First-principles data

formation of [IrH(SiHCl₂)(acac)(CO)] by gas-phase oxidative addition of SiH₂Cl₂ to [Ir(acac)(CO)], acac: acetylacetonate by PBE0-D3(BJ)//ωB97X-D3(BJ) (remark: the same calculation in ωB97M-V missed its lab check on transition metals' reaction enthalpies) -> molar reaction enthalpy ΔrH at T = 298 K -275.8 kJ/mol
gas-phase protolysis Pt(CH3)2(cod) + N2H4 → Pt(NH2NH)(CH3)(cod) + CH4, cod: 1,5-cyclooctadiene by ωB97M-V//ωB97X-D3(BJ) (remark: this method missed its lab check on transition metals' reaction enthalpies) -> molar reaction enthalpy ΔrH at T = 298 K -30.9 kJ/mol, Gibbs free energy of the products relative to the reactants at 100 °C and 1 bar -20.3 kJ/mol, Gibbs free energy of the products relative to the reactants at 200 °C and 1 bar -17.4 kJ/mol, Gibbs free energy of the products relative to the reactants at 300 °C and 1 bar -14.4 kJ/mol, Gibbs free energy of the products relative to the reactants at 400 °C and 1 bar -11.5 kJ/mol
gas-phase abstraction Ir(MeCp)(chd) + NH2 → Ir(cyclo[CH2CHCHCHCHCH])(MeCp) + NH3, chd: 1,3-cyclohexadiene by PBE0-D3(BJ)//ωB97X-D3(BJ) (remark: the same calculation in ωB97M-V missed its lab check on transition metals' reaction enthalpies) -> molar reaction enthalpy ΔrH at T = 298 K -73.9 kJ/mol
the gas-phase reaction SeEt2 + H2O → SeEt(OH) + C2H6 by ωB97M(2)//PBE0-D3(BJ) (remark: not checked against measurements) -> ΔH(298 K) of reaction 57.8 kJ/mol
gas-phase reaction BiH2(tBu) → BiH + isobutane by ωB97M-V//PBE0-D3(BJ) (remark: not checked against measurements; spin-orbit coupling is treated only roughly) -> ΔH(298 K) of reaction -25.6 kJ/mol, ΔG_rxn at 298 K and 1 bar -65 kJ/mol, ΔG_rxn at 500 K and 1 bar -91 kJ/mol, ΔG_rxn at 700 K and 1 bar -116 kJ/mol
gas-phase reaction MoO2F2 + NH3 → MoO2F(NH2) + HF by ωB97M(2)//PBE0-D3(BJ) (remark: not checked against measurements) -> ΔH(298 K) of reaction 42.9 kJ/mol
gas-phase reaction Si(CH3)2(N(CH3)2)2 + cyclo[CH2SiH2CH2SiH2] → Si(CH3)2(N(CH3)2)(CH2SiH2CH2SiH2N(CH3)2), second reactant: a molecular model of a carbosilane ring of two Si; surface modeled: a low-k organosilicate by PBE0-D3(BJ)//ωB97X-D3(BJ) (remark: not checked against measurements) -> molar reaction enthalpy ΔrH at T = 298 K -85.3 kJ/mol
vapor-phase ligand metathesis of SiH₂Cl₂ with Zn(C₂H₅)₂ giving SiHCl₂CH₂CH₃ and ZnH(C₂H₅) by PW6B95-D3(BJ)//ωB97X-D3(BJ) (remark: not checked against measurements) -> molar reaction enthalpy ΔrH at T = 298 K -42.1 kJ/mol
gas-phase reaction TaBr5 + NH3 → TaBr4(NH2) + HBr by r2SCAN-D4//PBE0-D3(BJ) (remark: not checked against measurements) -> ΔH(298 K) of reaction 19.4 kJ/mol
the gas-phase protolysis Ga(CH3)3 + HCl → Ga(CH3)2Cl + CH4 by ωB97M-V//ωB97X-D3(BJ) -> molar reaction enthalpy ΔrH at T = 298 K -151.1 kJ/mol, Gibbs free energy of the products relative to the reactants at 100 °C and 1 bar -148.9 kJ/mol, Gibbs free energy of the products relative to the reactants at 200 °C and 1 bar -148.4 kJ/mol, Gibbs free energy of the products relative to the reactants at 300 °C and 1 bar -147.7 kJ/mol, Gibbs free energy of the products relative to the reactants at 400 °C and 1 bar -146.8 kJ/mol
gas-phase reaction Rh(EtCp)(CO)2 → Rh(CO)2 + EtCp by rev-vdW-DF2//PBE0-D3(BJ) (remark: not checked against measurements) -> enthalpy change for the reaction at 298 K 360.1 kJ/mol
gas-phase proton-transfer reaction BBr₃ + N₂H₄ → BBr₂NHNH₂ + HBr by r2SCAN-D4//ωB97X-D3(BJ) -> molar reaction enthalpy ΔrH at T = 298 K -77.4 kJ/mol
gas-phase reaction SbH2(OiPr) → SbH + iPrOH by ωB97M-V//PBE0-D3(BJ) (remark: not checked against measurements) -> ΔH(298 K) of reaction 92.8 kJ/mol, ΔG_rxn at 298 K and 1 bar 49 kJ/mol, ΔG_rxn at 500 K and 1 bar 19 kJ/mol, ΔG_rxn at 700 K and 1 bar -12 kJ/mol
gas-phase reaction W(O)HCl3 → WOCl2 + HCl by ωB97M-V//PBE0-D3(BJ) (remark: not checked against measurements; a ground state's spin is unsure) -> ΔH(298 K) of reaction 138.6 kJ/mol, ΔG_rxn at 298 K and 1 bar 91 kJ/mol, ΔG_rxn at 500 K and 1 bar 59 kJ/mol, ΔG_rxn at 700 K and 1 bar 27 kJ/mol
gas-phase reaction AlH2(Me-amd) → AlH(Me-amd) + H, Me-amd: N,N'-dimethylacetamidinate by optB88-vdW//PBE0-D3(BJ) (remark: not checked against measurements) -> enthalpy change for the reaction at 298 K 356.0 kJ/mol
gas-phase reaction Co(acac)(C2H4)2 + NH3 → Co(NH2)(C2H4)2 + Hacac, acac: acetylacetonato by PBE0-D3(BJ) (remark: not checked against measurements; a ground state's spin is unsure) -> ΔH(298 K) of reaction 116.8 kJ/mol, ΔS of reaction at T = 298 K and p = 1 bar 45 J/(mol K)
gas-phase reaction Al(iPr-amd)I2 → Al(CH3)I2 + CH3CH(CH3)NC(CH3)NCHCH3, iPr-amd: N,N'-diisopropylacetamidinate by r2SCAN+rVV10//PBE0-D3(BJ) (remark: not checked against measurements) -> enthalpy change for the reaction at 298 K 292.5 kJ/mol
the gas-phase reaction Sc(Me-amd)Cp2 → ScHCp2 + CH3NC(CH3)NCH2, Me-amd: N,N'-dimethylacetamidinate by optB88-vdW//PBE0-D3(BJ) (remark: not checked against measurements) -> enthalpy change for the reaction at 298 K 322.2 kJ/mol
protolytic cleavage of a ligand from MoCl₄ by (CH₃)₃CNH₂ yielding Mo((CH₃)₃CNH)Cl₃ and HCl in the gas phase by r2SCAN-D4//ωB97X-D3(BJ) (remark: the same calculation in ωB97M-V missed its lab check on transition metals' reaction enthalpies) -> molar reaction enthalpy ΔrH at T = 298 K 13.2 kJ/mol
the gas-phase protolysis Ir(MeCp)(chd) + HCOOH → Ir(HCOO)(chd) + MeCpH, MeCpH: 1-methylcyclopentadiene, chd: 1,3-cyclohexadiene by PBE0-D3(BJ)//ωB97X-D3(BJ) (remark: the same calculation in ωB97M-V missed its lab check on transition metals' reaction enthalpies) -> molar reaction enthalpy ΔrH at T = 298 K 126.7 kJ/mol
gas-phase reaction Al(dmap)I2 → Al(CH3NCH2CH(CH3)O)I2 + CH3, dmap: 1-dimethylamino-2-propoxide by PBE0-D3(BJ) (remark: not checked against measurements) -> enthalpy change for the reaction at 298 K 310.8 kJ/mol, molar reaction entropy at 298 K, 1 bar 192 J/(mol K)
gas-phase silylation Cu(Me-amd) + Si2H6 → Cu(SiH3) + SiH3N(C(CH3)(NCH3))(CH3), Me-amd: N,N'-dimethylacetamidinate by PBE0-D3(BJ)//ωB97X-D3(BJ) (remark: not checked against measurements) -> molar reaction enthalpy ΔrH at T = 298 K -61.6 kJ/mol
gas-phase reaction SiH3(StBu) → SiH2 + tBuSH by ωB97M-V//PBE0-D3(BJ) (remark: not checked against measurements) -> ΔH(298 K) of reaction 270.3 kJ/mol, ΔG_rxn at 298 K and 1 bar 224 kJ/mol, ΔG_rxn at 500 K and 1 bar 191 kJ/mol, ΔG_rxn at 700 K and 1 bar 159 kJ/mol
the gas-phase reaction In(tBu)Cl2 → InHCl2 + Me2C=CH2 by ωB97M-V//PBE0-D3(BJ) (remark: not checked against measurements) -> ΔH(298 K) of reaction 85.2 kJ/mol, ΔG_rxn at 298 K and 1 bar 38 kJ/mol, ΔG_rxn at 500 K and 1 bar 3 kJ/mol, ΔG_rxn at 700 K and 1 bar -32 kJ/mol
gas-phase reaction ZrI4 + HF → ZrFI3 + HI by CCSD(T)//PBE0-D3(BJ) (remark: not checked against measurements) -> ΔH(298 K) of reaction -18.3 kJ/mol
gas-phase silylation SiHCl3 + SiHCl3 → Si2Cl6 + H2 by PBE0-D3(BJ)//ωB97X-D3(BJ) (remark: not checked against measurements) -> molar reaction enthalpy ΔrH at T = 298 K 5.2 kJ/mol
vapor-phase oxidative addition (OA) step Pt(CH₃)₂ + Si₂H₆ → Pt(SiH₃)₂(CH₃)₂ by r2SCAN-D4//ωB97X-D3(BJ) (remark: the same calculation in ωB97M-V missed its lab check on transition metals' reaction enthalpies; a species has a lower, rearranged form) -> molar reaction enthalpy ΔrH at T = 298 K -161.2 kJ/mol
MoCl₄ + Si₂H₆ → Mo(SiH₃)Cl₃ + SiH₃Cl (silylation, gas phase) by ωB97M-V//ωB97X-D3(BJ) (remark: not checked against measurements) -> molar reaction enthalpy ΔrH at T = 298 K -17.9 kJ/mol, Gibbs free energy of the products relative to the reactants at 100 °C and 1 bar -21.8 kJ/mol, Gibbs free energy of the products relative to the reactants at 200 °C and 1 bar -22.6 kJ/mol, Gibbs free energy of the products relative to the reactants at 300 °C and 1 bar -23.3 kJ/mol, Gibbs free energy of the products relative to the reactants at 400 °C and 1 bar -24.0 kJ/mol
vapor-phase HCHO addition to MoO₂Br₂ producing Mo(HCOO)(OH)Br₂ by CCSD(T)//ωB97X-D3(BJ) (remark: not checked against measurements) -> molar reaction enthalpy ΔrH at T = 298 K -9.6 kJ/mol
gas-phase silylation WH2Cp2 + Si2H6 → WH(SiH3)Cp2 + SiH4 by PBE0-D3(BJ)//ωB97X-D3(BJ) (remark: not checked against measurements) -> molar reaction enthalpy ΔrH at T = 298 K -30.9 kJ/mol
gas-phase reaction CH3CHCHCCH → CH3CHCCCH + H by RPBE//PBE0-D3(BJ) (remark: not checked against measurements) -> enthalpy change for the reaction at 298 K 375.3 kJ/mol
vapor-phase ligand metathesis of WOCl₄ with Zn(C₂H₅)₂ giving WO(C₂H₅)Cl₃ and Zn(C₂H₅)Cl by PW6B95-D3(BJ)//ωB97X-D3(BJ) (remark: not checked against measurements) -> molar reaction enthalpy ΔrH at T = 298 K -73.5 kJ/mol